Relaxed structures from a DFT study of a free-standing (0001) film of 7 cation layers cut from α (corundum, R-3c) Al2O3; indexed on a 4.8 × 4.8 × 13.0 Å cell, 2×2 cell, bare, doped with 2 Ca for Al and 1 O vacancy per 78 Å² cell

They can include metastable forms, forms that only their symmetry keeps from distorting, and reference structures, such as a clean host or a free molecule. Many lattices were held, and may come from another functional. Learned potentials proposed many of the starting structures, and made any amorphous part.

A film (54 Al, 2 Ca and 83 O atoms), relaxed in r2SCAN+rVV10:
139
Lattice="9.4992 0 0 4.7496 8.2266 0 0 0 29.3" pbc="T T F"
Al 2.284 3.937 7.018
Al 7.033 3.938 7.017
Al 4.659 8.051 7.018
Al 9.408 8.051 7.013
O 3.783 1.26 7.162
O 8.534 1.26 7.159
O 1.478 2.461 7.161
O 6.227 2.462 7.16
O 3.964 3.978 7.162
O 8.714 3.978 7.16
O 6.158 5.374 7.163
O 10.908 5.373 7.159
O 3.854 6.575 7.162
O 8.602 6.576 7.16
O 6.34 8.09 7.163
O 11.088 8.091 7.159
Al 4.659 2.567 8.038
Al 9.408 2.566 8.036
Al 7.034 6.68 8.039
Al 11.783 6.68 8.035
Al 2.284 1.195 8.302
Al 7.033 1.196 8.299
Al 4.659 5.309 8.302
Al 9.409 5.309 8.3
O 5.395 1.286 9.307
O 10.145 1.285 9.307
O 3.181 2.568 9.308
O 7.931 2.568 9.304
O 5.399 3.845 9.307
O 10.151 3.844 9.307
O 7.772 5.4 9.307
O 12.519 5.398 9.307
O 5.557 6.684 9.311
O 10.305 6.681 9.305
O 7.773 7.959 9.31
O 12.524 7.959 9.304
Al 2.285 3.935 10.192
Al 7.035 3.939 10.187
Al 4.656 8.052 10.192
Al 9.408 8.051 10.188
Al 4.657 2.566 10.633
Al 9.413 2.566 10.632
Al 7.03 6.684 10.635
Al 11.783 6.676 10.628
O 3.933 1.089 11.489
O 8.691 1.092 11.486
O 1.551 2.678 11.492
O 6.303 2.68 11.484
O 3.74 3.932 11.488
O 8.492 3.928 11.481
O 6.31 5.199 11.482
O 11.058 5.196 11.486
O 3.923 6.796 11.479
O 8.674 6.792 11.486
O 10.864 8.041 11.477
O 6.115 8.056 11.496
Al 2.288 1.202 12.341
Al 7.035 1.191 12.301
Al 4.658 5.317 12.31
Al 9.404 5.302 12.309
Al 2.28 3.936 12.821
Al 7.03 3.93 12.814
Al 9.403 8.044 12.812
Al 4.674 8.067 12.822
O 5.583 1.193 13.617
O 7.77 2.456 13.648
O 5.372 4.046 13.645
O 3.203 5.311 13.646
O 7.958 5.295 13.628
O 5.386 6.568 13.624
O 10.15 6.551 13.629
O 12.521 8.169 13.629
O 0.834 1.219 13.688
O 2.999 2.462 13.658
O 10.142 4.035 13.668
O 7.753 8.166 13.651
Al 11.794 6.692 14.443
Al 4.657 2.549 14.452
Al 9.397 2.579 14.541
Al 7.03 6.665 14.455
Al 7.053 1.21 14.936
Al 9.422 5.288 14.95
Al 2.267 1.212 15.022
Al 4.654 5.298 14.962
O 8.519 6.678 15.735
O 11.057 7.952 15.746
O 3.937 1.328 15.783
O 8.704 1.303 15.814
O 6.125 2.565 15.771
O 3.869 3.834 15.841
O 8.705 3.839 15.846
O 6.286 5.438 15.789
O 13.279 6.684 15.804
O 6.257 7.951 15.829
O 11.054 5.374 15.857
O 10.903 2.575 15.985
Al 9.43 8.039 16.649
Al 7.049 3.933 16.783
Al 14.141 8.101 16.781
Al 2.294 3.948 16.886
Al 4.671 2.614 17.012
Al 7.031 6.731 17.027
Al 11.832 6.664 17.006
Al 9.423 2.517 17.214
O 5.546 3.909 17.838
O 8.009 7.998 17.779
O 7.775 2.615 17.917
O 7.671 5.297 17.867
O 10.299 6.833 17.911
O 12.644 7.985 17.885
O 5.254 1.166 17.956
O 12.541 5.294 18.014
O 10.082 1.1 18.138
O 10.165 3.924 18.218
O 5.508 6.845 18.173
O 3.193 2.686 18.298
Al 9.284 5.516 18.317
Al 6.978 1.157 18.384
Al 4.768 5.279 18.515
Al 3.599 0.975 18.999
Al 5.619 8.185 19.491
Al 3.503 3.47 20.001
O 6.796 0.787 20.067
Al 9.954 3.879 20.133
O 9.309 5.561 20.077
O 7.311 8.171 20.135
O 4.625 4.805 20.187
Ca 11.682 6.582 20.249
O 4.286 1.956 20.488
O 11.552 4.06 20.696
O 8.76 2.887 20.8
O 13.914 8.203 20.754
Al 8.293 6.858 21.075
Al 8.14 1.331 21.179
Al 5.538 1.039 21.342
Ca 6.647 4.078 21.381
O 9.79 7.645 21.519
O 7.248 5.923 21.976
O 6.786 1.804 22.287

A film (54 Al, 2 Ca and 83 O atoms), relaxed in r2SCAN+rVV10:
139
Lattice="9.4992 0 0 4.7496 8.2266 0 0 0 28.1" pbc="T T F"
Al 2.389 4.107 6.976
Al 7.138 4.107 6.977
Al 4.763 8.22 6.975
Al 9.513 8.22 6.978
O 1.694 0.034 7.119
O 6.444 0.034 7.12
O 3.888 1.429 7.12
O 8.637 1.428 7.12
O 1.582 2.631 7.119
O 6.332 2.631 7.12
O 4.069 4.147 7.119
O 8.818 4.147 7.119
O 6.263 5.542 7.12
O 11.012 5.542 7.12
O 3.957 6.745 7.12
O 8.707 6.744 7.121
Al 4.762 2.736 7.995
Al 9.512 2.736 7.994
Al 7.137 6.849 7.995
Al 11.887 6.849 7.995
Al 2.388 1.365 8.26
Al 7.137 1.365 8.26
Al 4.763 5.478 8.26
Al 9.512 5.478 8.26
O 5.499 1.454 9.266
O 10.249 1.455 9.264
O 3.285 2.738 9.265
O 8.034 2.738 9.264
O 5.503 4.014 9.265
O 10.252 4.014 9.265
O 7.873 5.568 9.266
O 12.624 5.568 9.265
O 5.659 6.851 9.265
O 10.409 6.852 9.266
O 7.878 8.128 9.265
O 12.627 8.127 9.266
Al 2.388 4.107 10.146
Al 7.137 4.106 10.148
Al 4.762 8.22 10.146
Al 9.511 8.22 10.149
Al 4.763 2.736 10.59
Al 9.512 2.736 10.588
Al 7.137 6.848 10.59
Al 11.886 6.849 10.59
O 4.04 1.258 11.444
O 8.788 1.258 11.441
O 1.655 2.848 11.441
O 6.404 2.849 11.442
O 3.845 4.101 11.443
O 8.593 4.101 11.443
O 6.412 5.37 11.444
O 11.163 5.371 11.44
O 4.03 6.961 11.442
O 8.777 6.963 11.442
O 6.218 8.214 11.441
O 10.967 8.215 11.445
Al 2.389 1.363 12.272
Al 7.137 1.365 12.275
Al 4.762 5.477 12.277
Al 9.511 5.48 12.273
Al 2.39 4.106 12.767
Al 7.134 4.109 12.771
Al 4.763 8.216 12.765
Al 9.511 8.224 12.775
O 3.112 0.106 13.602
O 7.863 0.106 13.6
O 0.934 1.365 13.593
O 5.683 1.373 13.608
O 3.114 2.625 13.603
O 7.859 2.622 13.597
O 5.492 4.216 13.61
O 10.237 4.221 13.595
O 3.307 5.477 13.597
O 8.054 5.477 13.604
O 5.49 6.736 13.604
O 10.234 6.734 13.596
Al 9.509 2.738 14.396
Al 11.879 6.848 14.422
Al 4.759 2.739 14.46
Al 7.138 6.849 14.453
Al 2.399 1.367 14.919
Al 7.123 1.367 14.93
Al 4.768 5.471 14.926
Al 9.497 5.479 14.929
O 8.796 1.464 15.742
O 13.33 6.843 15.748
O 11.137 8.103 15.745
O 4.045 1.482 15.758
O 6.245 2.738 15.807
O 10.97 2.742 15.757
O 4.043 4.001 15.759
O 8.765 3.986 15.752
O 6.401 5.602 15.781
O 11.15 5.572 15.756
O 8.585 6.853 15.757
O 6.395 8.115 15.753
Al 4.753 8.197 16.528
Al 2.409 4.121 16.623
Al 9.498 8.224 16.619
Al 7.14 4.135 16.683
Al 9.51 2.746 16.971
Al 11.836 6.829 17.045
Al 4.803 2.763 17.111
Al 7.123 6.827 17.111
O 3.243 0.01 17.882
O 7.933 0.004 17.886
O 3.138 2.872 17.881
O 5.696 4.122 17.948
O 7.866 5.367 17.931
O 12.602 5.406 17.94
O 10.23 6.942 17.931
O 0.745 1.255 17.969
O 5.426 1.268 17.993
O 7.998 2.772 18.016
O 10.374 4.056 17.969
O 5.483 7.001 17.998
Al 2.454 1.472 18.748
Al 7.026 1.419 19.022
Al 9.457 5.478 18.997
Al 14.035 8.183 19.033
Al 4.764 5.419 19.072
Al 9.404 8.171 19.235
Al 2.397 4.099 19.259
Al 7.07 4.192 19.368
Al 9.429 2.728 19.681
O 1.629 2.61 19.981
O 6.246 0.125 20.144
O 8.692 1.227 20.081
O 6.48 2.709 20.109
O 3.907 4.217 20.106
O 8.703 4.204 20.104
O 11.004 5.394 20.097
O 8.859 6.746 20.084
O 4.036 6.873 20.122
O 3.466 0.965 20.166
O 6.21 5.497 20.152
Al 11.819 6.859 20.182
Ca 7.116 7.167 21.021
Ca 4.668 2.573 21.125

A film (54 Al, 2 Ca and 83 O atoms), relaxed in r2SCAN+rVV10:
139
Lattice="9.4992 0 0 4.7496 8.2266 0 0 0 29" pbc="T T F"
Al 4.78 0.061 6.999
Al 9.53 0.061 6.997
Al 7.154 4.174 6.995
Al 11.904 4.175 6.997
O 1.711 0.101 7.142
O 6.461 0.101 7.142
O 3.905 1.496 7.143
O 8.654 1.496 7.143
O 1.599 2.699 7.143
O 6.348 2.699 7.145
O 4.085 4.214 7.142
O 8.834 4.214 7.139
O 6.279 5.61 7.142
O 11.029 5.611 7.14
O 3.974 6.813 7.141
O 8.723 6.813 7.142
Al 4.779 2.803 8.021
Al 9.529 2.804 8.017
Al 7.154 6.916 8.018
Al 11.904 6.917 8.018
Al 2.405 1.432 8.282
Al 7.154 1.432 8.283
Al 4.779 5.545 8.281
Al 9.529 5.546 8.28
O 5.516 1.522 9.29
O 10.264 1.521 9.288
O 3.302 2.804 9.288
O 8.051 2.804 9.288
O 5.52 4.082 9.289
O 10.268 4.082 9.284
O 7.892 5.636 9.287
O 12.64 5.636 9.285
O 5.677 6.919 9.287
O 10.426 6.92 9.288
O 7.895 8.195 9.29
O 12.644 8.195 9.289
Al 4.78 0.061 10.173
Al 9.53 0.059 10.169
Al 7.155 4.175 10.168
Al 11.901 4.174 10.166
Al 4.779 2.803 10.617
Al 9.526 2.799 10.612
Al 7.155 6.919 10.613
Al 11.904 6.918 10.613
O 1.485 0.057 11.466
O 6.235 0.055 11.473
O 4.059 1.324 11.47
O 8.801 1.32 11.47
O 6.42 2.914 11.466
O 11.169 2.915 11.459
O 3.856 4.171 11.461
O 8.609 4.168 11.462
O 6.432 5.44 11.464
O 11.181 5.439 11.459
O 8.798 7.028 11.468
O 13.546 7.028 11.465
Al 2.41 1.439 12.296
Al 7.147 1.433 12.311
Al 4.778 5.539 12.293
Al 9.533 5.54 12.282
Al 4.784 0.068 12.802
Al 9.519 0.06 12.789
Al 2.417 4.173 12.79
Al 7.14 4.166 12.792
O 3.123 0.156 13.614
O 7.876 0.163 13.641
O 0.955 1.428 13.62
O 5.702 1.426 13.65
O 3.122 2.698 13.63
O 7.896 2.689 13.61
O 5.493 4.29 13.61
O 10.266 4.286 13.611
O 8.077 5.538 13.628
O 3.308 5.563 13.627
O 5.495 6.806 13.623
O 10.26 6.8 13.636
Al 9.535 2.796 14.423
Al 7.145 6.91 14.425
Al 11.905 6.921 14.494
Al 4.779 2.814 14.572
Al 2.384 1.421 14.937
Al 4.771 5.553 14.926
Al 9.552 5.56 14.919
Al 7.145 1.419 14.964
O 3.988 1.562 15.734
O 6.287 2.849 15.732
O 8.819 1.473 15.754
O 10.963 2.799 15.818
O 4.07 4.121 15.76
O 8.889 4.067 15.759
O 6.423 5.618 15.765
O 11.134 5.603 15.846
O 8.632 6.903 15.815
O 13.345 6.876 15.846
O 6.392 8.145 15.775
O 11.136 8.114 15.826
Al 7.302 4.158 16.517
Al 4.69 0.194 16.552
Al 2.51 4.097 16.565
Al 0.021 0.003 16.719
Al 9.483 2.712 17.044
Al 7.105 6.903 17.015
Al 11.858 6.763 17.164
O 7.79 2.825 17.707
Ca 4.922 3.084 17.702
O 7.618 5.395 17.931
O 8.019 8.218 17.92
O 5.536 0.931 17.996
O 10.133 1.307 17.998
O 12.416 5.236 17.983
O 12.725 8.138 18.027
O 2.809 2.86 18.067
O 5.589 6.999 18.078
O 9.937 3.981 18.43
O 10.407 6.678 18.581
Al 7.133 1.488 18.657
Al 2.263 1.387 19.121
Al 8.98 5.374 19.096
Al 11.619 4.104 19.204
Al 9.3 8.116 19.264
Al 14.048 8.208 19.388
O 6.136 2.708 19.632
Al 6.635 6.71 19.661
Al 9.41 2.836 19.943
O 8.4 1.449 19.98
O 8.373 6.745 20.033
O 1.413 0.091 20.132
O 3.812 1.338 20.095
Al 11.555 6.865 20.102
O 1.589 2.691 20.251
O 8.432 4.162 20.5
O 13.235 7.06 20.466
O 5.934 0.107 20.579
O 11.491 5.193 20.609
O 5.952 5.405 20.57
Al 6.718 3.89 20.814
Al 5.276 1.758 20.906
Ca 4.062 5.214 21.616
O 5.606 3.099 22.005

A film (54 Al, 2 Ca and 83 O atoms), relaxed in r2SCAN+rVV10:
139
Lattice="9.4992 0 0 4.7496 8.2266 0 0 0 29" pbc="T T F"
Al 0.061 0.063 7.015
Al 4.811 0.063 7.02
Al 2.435 4.176 7.017
Al 7.184 4.176 7.015
O 1.741 0.103 7.164
O 6.491 0.103 7.162
O 3.935 1.498 7.164
O 8.684 1.498 7.162
O 1.63 2.7 7.162
O 6.379 2.7 7.164
O 4.116 4.215 7.162
O 8.864 4.216 7.16
O 6.31 5.611 7.162
O 11.059 5.612 7.16
O 4.005 6.814 7.16
O 8.754 6.815 7.163
Al 4.81 2.805 8.04
Al 9.559 2.806 8.036
Al 7.185 6.918 8.039
Al 11.935 6.918 8.037
Al 2.435 1.434 8.303
Al 7.185 1.433 8.302
Al 4.81 5.547 8.3
Al 9.559 5.548 8.3
O 5.548 1.524 9.309
O 10.295 1.524 9.306
O 3.332 2.807 9.308
O 8.082 2.807 9.308
O 5.551 4.085 9.308
O 10.299 4.084 9.304
O 7.922 5.639 9.307
O 12.671 5.638 9.304
O 5.708 6.92 9.307
O 10.457 6.922 9.307
O 7.927 8.197 9.311
O 12.675 8.197 9.308
Al 0.062 0.062 10.186
Al 4.812 0.063 10.195
Al 2.432 4.177 10.185
Al 7.186 4.177 10.188
Al 4.81 2.806 10.635
Al 9.556 2.802 10.631
Al 7.188 6.922 10.633
Al 11.935 6.92 10.632
O 1.515 0.062 11.482
O 6.267 0.055 11.492
O 4.092 1.328 11.487
O 8.831 1.322 11.488
O 1.701 2.918 11.477
O 6.451 2.919 11.483
O 3.887 4.174 11.477
O 8.641 4.172 11.482
O 6.465 5.443 11.486
O 11.214 5.443 11.48
O 4.078 7.029 11.484
O 8.832 7.029 11.491
Al 2.446 1.445 12.31
Al 7.174 1.437 12.327
Al 4.81 5.538 12.305
Al 9.566 5.541 12.307
Al 0.05 0.063 12.802
Al 4.817 0.075 12.828
Al 2.452 4.175 12.811
Al 7.166 4.168 12.813
O 3.145 0.153 13.618
O 0.987 1.435 13.636
O 7.933 2.691 13.615
O 5.52 4.292 13.636
O 10.304 4.294 13.631
O 5.528 6.809 13.636
O 7.91 0.162 13.66
O 5.737 1.428 13.666
O 3.154 2.712 13.656
O 8.111 5.54 13.656
O 3.339 5.564 13.65
O 10.293 6.803 13.667
Al 9.566 2.806 14.423
Al 7.178 6.914 14.433
Al 11.941 6.923 14.52
Al 4.816 2.815 14.657
Al 2.408 1.422 14.94
Al 4.801 5.561 14.921
Al 7.176 1.411 14.97
Al 9.597 5.575 14.956
O 3.987 1.553 15.71
O 6.339 2.822 15.742
O 8.861 1.484 15.759
O 8.936 4.067 15.759
O 4.153 4.164 15.846
O 6.45 5.604 15.786
O 6.412 8.14 15.791
O 11.021 2.797 15.863
O 11.175 5.591 15.901
O 8.667 6.92 15.861
O 13.376 6.883 15.856
O 11.161 8.12 15.851
Al 7.338 4.103 16.482
Al 4.705 0.275 16.6
Al 2.595 4.05 16.634
Al 0.032 0.014 16.726
Al 9.541 2.723 17.034
Al 7.146 6.906 17.011
Al 11.847 6.805 17.182
O 7.874 2.846 17.725
O 7.603 5.366 17.931
O 10.172 1.328 18.023
O 12.454 5.31 18.048
O 7.984 8.222 17.98
O 12.758 8.172 18.013
O 5.531 0.856 18.06
Ca 5.025 4.397 18.141
O 5.588 6.933 18.069
O 2.981 2.953 18.171
O 9.985 4.016 18.415
Al 7.06 1.555 18.589
O 10.41 6.645 18.678
Al 2.312 1.426 19.135
Al 8.98 5.387 19.089
Al 11.622 4.116 19.268
Al 9.298 8.121 19.317
Al 9.247 0.042 19.423
O 6.07 2.769 19.576
Al 6.636 6.772 19.656
Al 9.38 2.831 19.853
O 8.317 1.486 19.971
O 1.373 0.116 20.139
O 8.347 6.733 20.062
O 3.782 1.3 20.195
Al 11.54 6.874 20.184
O 11.044 2.695 20.25
O 5.88 5.353 20.364
O 8.437 4.173 20.465
O 13.232 7.092 20.501
O 5.916 0.111 20.662
O 11.569 5.187 20.691
Al 6.734 3.89 20.774
Al 5.274 1.789 20.89
Ca 4.101 5.267 21.68
O 5.638 3.147 21.985

A film (54 Al, 2 Ca and 83 O atoms), relaxed in r2SCAN+rVV10:
139
Lattice="9.4992 0 0 4.7496 8.2266 0 0 0 29.1" pbc="T T F"
Al 4.786 0.063 6.989
Al 9.535 0.064 6.988
Al 7.159 4.177 6.988
Al 11.909 4.177 6.987
O 1.716 0.104 7.133
O 6.466 0.104 7.133
O 3.91 1.499 7.132
O 8.659 1.499 7.133
O 1.604 2.701 7.131
O 6.354 2.701 7.134
O 4.091 4.216 7.132
O 8.839 4.217 7.131
O 6.285 5.613 7.132
O 11.034 5.613 7.131
O 3.979 6.815 7.131
O 8.729 6.815 7.132
Al 4.785 2.805 8.01
Al 9.534 2.806 8.007
Al 7.16 6.919 8.009
Al 11.91 6.919 8.008
Al 2.41 1.435 8.272
Al 7.16 1.435 8.274
Al 4.785 5.548 8.272
Al 9.534 5.548 8.271
O 5.522 1.525 9.28
O 10.27 1.525 9.278
O 3.308 2.807 9.277
O 8.057 2.808 9.28
O 5.527 4.084 9.28
O 10.274 4.085 9.275
O 7.897 5.639 9.278
O 12.647 5.639 9.276
O 5.683 6.921 9.278
O 10.432 6.923 9.278
O 7.901 8.198 9.28
O 12.65 8.197 9.28
Al 0.037 0.063 10.16
Al 4.787 0.063 10.163
Al 7.161 4.178 10.162
Al 11.908 4.177 10.155
Al 4.787 2.806 10.606
Al 9.532 2.803 10.603
Al 7.161 6.921 10.604
Al 11.911 6.921 10.604
O 11.176 2.917 11.45
O 3.863 4.173 11.45
O 11.186 5.442 11.45
O 1.491 0.059 11.457
O 6.241 0.058 11.464
O 4.066 1.328 11.459
O 8.809 1.323 11.462
O 6.427 2.917 11.46
O 8.614 4.172 11.456
O 6.44 5.444 11.459
O 8.804 7.03 11.458
O 13.554 7.03 11.458
Al 2.416 1.439 12.283
Al 7.155 1.436 12.303
Al 4.786 5.54 12.287
Al 9.538 5.545 12.276
Al 4.786 0.074 12.792
Al 9.529 0.06 12.782
Al 2.421 4.175 12.777
Al 7.147 4.171 12.79
O 3.131 0.157 13.603
O 7.878 0.168 13.628
O 0.96 1.431 13.613
O 5.708 1.43 13.642
O 3.128 2.703 13.621
O 7.905 2.689 13.607
O 5.5 4.295 13.603
O 10.269 4.288 13.6
O 8.08 5.54 13.635
O 3.317 5.565 13.608
O 5.507 6.812 13.629
O 10.258 6.805 13.624
Al 9.545 2.801 14.413
Al 7.163 6.916 14.463
Al 11.904 6.921 14.457
Al 4.79 2.819 14.565
Al 2.404 1.427 14.915
Al 4.78 5.56 14.918
Al 9.541 5.563 14.916
Al 7.142 1.42 14.96
O 3.996 1.565 15.723
O 6.3 2.86 15.722
O 4.074 4.128 15.744
O 8.818 1.452 15.758
O 10.964 2.788 15.815
O 8.894 4.054 15.761
O 6.418 5.62 15.785
O 11.14 5.592 15.795
O 8.631 6.898 15.833
O 13.318 6.901 15.815
O 11.131 8.119 15.828
O 6.437 8.156 15.753
Al 2.511 4.094 16.532
Al 7.315 4.16 16.531
Al 4.675 0.196 16.56
Al 4.838 8.216 16.622
Al 9.467 2.694 17.045
Al 11.815 6.767 17.089
Al 7.056 6.883 17.126
O 7.777 2.779 17.721
Ca 4.969 3.136 17.683
O 12.388 5.251 17.94
O 5.457 7.072 17.946
O 5.507 0.997 17.984
O 10.129 1.3 17.999
O 7.613 5.366 17.952
O 8.008 8.221 17.967
O 2.854 2.862 18.059
O 12.545 8.005 18.236
O 9.941 3.96 18.414
O 10.319 6.672 18.448
Al 7.107 1.471 18.748
Al 2.336 1.389 19.092
Al 8.996 5.375 19.077
Al 11.623 4.112 19.162
Al 9.365 8.116 19.232
Al 14.148 8.138 19.291
O 6.125 2.804 19.679
Al 11.767 6.925 19.818
Al 9.446 2.812 19.914
O 8.468 1.409 19.978
O 1.47 0.115 20.15
O 3.852 1.283 20.155
O 1.638 2.704 20.234
O 8.54 6.739 20.162
O 6.088 0.146 20.408
Al 6.857 6.811 20.419
O 8.47 4.138 20.504
O 11.514 5.288 20.479
O 13.413 6.99 20.459
Al 5.344 1.719 20.911
Al 6.794 3.839 20.975
O 6.143 5.45 21.143
Ca 3.974 5.203 21.626
O 5.748 2.921 22.113

A film (54 Al, 2 Ca and 83 O atoms), relaxed in r2SCAN+rVV10:
139
Lattice="9.4992 0 0 4.7496 8.2266 0 0 0 27.5" pbc="T T F"
Al 11.852 4.099 6.993
Al 7.1 4.188 7.036
Al 4.769 8.2 7.008
O 6.412 0.002 7.127
O 8.669 1.435 7.105
O 6.289 2.703 7.093
O 1.679 0.048 7.214
O 1.569 2.625 7.191
O 8.772 4.095 7.236
O 4.02 4.182 7.195
O 10.979 5.515 7.21
O 6.186 5.591 7.177
O 8.637 6.702 7.187
O 3.911 1.408 7.29
O 3.91 6.773 7.258
Al 9.486 8.144 7.565
Al 7.113 1.386 7.99
Al 9.517 2.708 8.094
Al 4.743 2.781 8.054
Al 7.099 6.848 8.085
Al 11.825 6.844 8.077
Al 2.388 1.384 8.333
Al 9.444 5.451 8.313
Al 4.725 5.5 8.358
O 10.274 6.924 9.181
O 5.585 1.385 9.278
O 5.455 4.038 9.305
O 7.808 5.537 9.323
O 7.894 8.138 9.304
O 7.882 0.01 9.385
O 10.257 1.477 9.352
O 7.941 2.634 9.355
O 3.267 2.792 9.357
O 10.229 4.002 9.353
O 12.563 5.629 9.405
O 5.633 6.872 9.361
Al 0.082 0.008 10.284
Al 11.846 4.126 10.277
Al 7.077 4.172 10.318
Al 9.423 8.162 10.359
Al 7.131 1.346 10.593
Al 4.634 2.815 10.689
Al 9.586 2.78 10.721
Al 7.09 6.817 10.738
Al 11.943 6.761 10.778
O 6.32 2.766 11.311
O 11.022 8.181 11.314
O 3.971 1.32 11.456
O 8.748 1.309 11.485
O 8.639 4.104 11.469
O 6.337 5.387 11.521
O 8.727 6.907 11.492
O 1.456 0.005 11.551
O 1.679 2.844 11.591
O 3.811 4.161 11.595
O 11.109 5.36 11.575
O 13.518 6.995 11.626
Al 2.389 1.316 12.437
Al 9.419 5.519 12.44
Al 4.81 5.49 12.503
Al 2.369 4.105 12.942
Al 9.317 0.047 12.985
Ca 5.072 0.247 13.151
Ca 7.244 3.617 13.163
O 2.944 0.146 13.825
O 10.297 1.411 13.758
O 3.125 2.612 13.816
O 10.178 4.101 13.777
O 3.259 5.468 13.808
O 8.111 5.57 13.828
O 10.343 6.536 13.842
O 5.427 6.795 13.806
O 5.343 4.328 13.883
O 7.819 0.086 13.975
O 6.078 1.895 14.003
Al 7.1 6.848 14.587
Al 4.762 2.863 14.734
Al 11.897 6.783 14.679
Al 9.77 2.729 14.828
Al 9.499 5.507 15.11
Al 2.462 1.308 15.152
Al 4.745 5.51 15.151
Al 7.104 1.26 15.304
O 8.775 3.953 15.933
O 4.093 1.467 15.989
O 8.794 1.508 15.994
O 11.15 5.535 16.048
O 6.41 5.598 16.002
O 13.324 6.83 16.05
O 8.591 6.872 16.017
O 6.383 8.121 16.021
O 1.554 2.693 16.062
O 4.038 4.009 16.064
O 11.094 8.057 16.052
O 6.272 2.764 16.174
Al 2.412 4.106 16.911
Al 7.15 4.148 16.898
Al 4.76 8.199 16.87
Al 9.482 8.205 16.908
Al 11.866 6.819 17.326
Al 7.13 6.857 17.276
Al 4.799 2.747 17.351
Al 9.501 2.725 17.374
O 0.742 1.267 18.202
O 5.495 1.265 18.234
O 3.146 2.822 18.226
O 7.898 2.836 18.243
O 10.405 4.091 18.207
O 3.116 5.381 18.237
O 7.88 5.385 18.187
O 5.503 6.94 18.205
O 10.248 6.93 18.232
O 8.029 8.219 18.203
O 12.775 8.223 18.185
O 5.658 4.123 18.258
Al 2.39 1.36 19.215
Al 7.135 1.36 19.229
Al 4.764 5.48 19.231
Al 9.509 5.476 19.22
Al 2.392 4.101 19.499
Al 7.13 4.109 19.497
Al 4.76 8.217 19.467
Al 9.515 8.217 19.493
O 1.576 0.102 20.348
O 4.064 6.812 20.35
O 6.335 0.09 20.367
O 3.884 1.295 20.366
O 8.637 1.292 20.354
O 1.683 2.689 20.352
O 6.444 2.691 20.371
O 3.954 4.211 20.384
O 8.703 4.215 20.365
O 6.266 5.422 20.373
O 11.004 5.403 20.367
O 8.813 6.807 20.358
Al 4.761 2.732 20.505
Al 9.502 2.734 20.507
Al 11.883 6.837 20.503
Al 7.135 6.858 20.505

A film (54 Al, 2 Ca and 83 O atoms), relaxed in r2SCAN+rVV10:
139
Lattice="9.4992 0 0 4.7496 8.2266 0 0 0 27.4" pbc="T T F"
Al 2.408 4.08 7.035
Al 4.788 8.198 7.014
Al 9.539 8.205 7.05
Al 7.163 4.085 7.094
O 1.715 0.015 7.181
O 6.474 0.017 7.174
O 3.907 1.412 7.178
O 8.665 1.404 7.193
O 1.604 2.604 7.183
O 6.357 2.607 7.189
O 4.088 4.123 7.191
O 8.846 4.127 7.184
O 6.285 5.522 7.185
O 11.037 5.519 7.166
O 3.981 6.726 7.174
O 8.729 6.728 7.184
Al 11.909 6.827 8.032
Al 4.787 2.712 8.06
Al 9.535 2.717 8.06
Al 7.159 6.828 8.059
Al 2.411 1.345 8.32
Al 7.161 1.349 8.326
Al 4.791 5.454 8.322
Al 9.535 5.456 8.317
O 5.504 1.407 9.308
O 10.269 1.446 9.348
O 3.305 2.716 9.343
O 8.066 2.728 9.335
O 5.531 3.984 9.333
O 10.299 3.996 9.311
O 7.898 5.542 9.338
O 12.656 5.558 9.32
O 5.674 6.835 9.31
O 10.433 6.832 9.301
O 7.89 8.111 9.321
O 12.655 8.124 9.351
Al 2.414 4.096 10.221
Al 4.813 8.196 10.194
Al 9.51 8.182 10.191
Al 7.167 4.088 10.298
Al 4.777 2.726 10.644
Al 9.558 2.754 10.64
Al 11.919 6.809 10.61
Al 7.147 6.81 10.657
O 6.43 2.725 11.438
O 4.076 1.255 11.537
O 1.673 2.841 11.543
O 3.856 4.104 11.511
O 8.694 4.088 11.519
O 6.386 5.373 11.479
O 11.194 5.382 11.468
O 8.789 6.972 11.5
O 13.536 6.997 11.525
O 10.955 8.136 11.47
O 6.243 8.2 11.476
O 8.809 1.33 11.614
Al 7.087 1.22 12.179
Al 2.42 1.347 12.366
Al 4.782 5.478 12.356
Al 9.548 5.526 12.355
Al 4.77 0.018 12.848
Al 2.417 4.17 12.849
Al 4.816 8.174 12.832
Ca 7.14 3.977 13.186
O 3.218 0.147 13.734
O 7.904 0.309 13.716
O 1.095 1.148 13.65
O 5.821 1.512 13.684
O 3.072 2.651 13.711
O 5.203 4.261 13.75
O 10.337 4.461 13.659
O 3.274 5.599 13.666
O 8.201 5.695 13.741
O 5.516 6.724 13.69
O 10.321 6.9 13.7
Ca 9.38 2.684 14.215
Al 4.678 2.77 14.568
Al 7.159 6.917 14.551
Al 11.886 6.878 14.552
Al 2.36 1.392 15.044
Al 4.712 5.508 15.034
Al 9.518 5.544 15.046
Al 7.019 1.26 15.222
O 6.254 2.807 15.786
O 4.048 1.507 15.876
O 10.966 2.729 15.922
O 3.987 4.019 15.925
O 8.7 4.086 15.882
O 6.38 5.608 15.858
O 11.149 5.61 15.9
O 8.57 6.898 15.932
O 13.305 6.897 15.863
O 6.383 8.131 15.889
O 11.074 8.068 15.93
O 8.652 1.444 15.963
Al 11.83 4.107 16.743
Al 4.695 0.013 16.791
Al 9.479 0.012 16.757
Al 7.113 4.167 16.76
Al 9.463 2.763 17.103
Al 4.698 2.779 17.206
Al 11.838 6.84 17.209
Al 7.098 6.878 17.179
O 5.465 1.309 18.049
O 3.242 0.026 18.081
O 10.192 1.295 18.067
O 3.09 2.844 18.091
O 7.836 2.862 18.065
O 5.625 4.13 18.052
O 10.358 4.124 18.063
O 7.818 5.43 18.089
O 12.586 5.402 18.079
O 5.457 6.96 18.058
O 10.207 6.965 18.099
O 12.723 8.21 18.092
Al 2.335 1.389 19.079
Al 7.094 1.389 19.074
Al 4.717 5.5 19.08
Al 9.465 5.499 19.083
Al 9.462 0.015 19.34
Al 7.093 4.129 19.341
Al 11.841 4.128 19.342
Al 4.715 0.014 19.368
O 1.535 0.115 20.21
O 6.284 0.129 20.226
O 3.842 1.324 20.226
O 8.586 1.322 20.211
O 1.648 2.717 20.216
O 6.39 2.72 20.207
O 3.913 4.233 20.22
O 8.658 4.237 20.216
O 6.211 5.431 20.217
O 10.969 5.438 20.216
O 4.027 6.83 20.222
O 8.768 6.831 20.234
Al 9.464 2.759 20.308
Al 11.843 6.877 20.35
Al 4.713 2.759 20.386
Al 7.086 6.866 20.365
